Cu₃Ni [Cmmm, no. 65] by r2SCAN -> σ_abs/V for a small spherical nanoparticle in water at λ = 400–700 nm 19 μm²/μm³, σ_abs/V for a small spherical nanoparticle in water at λ = 700–1350 nm 3.7 μm²/μm³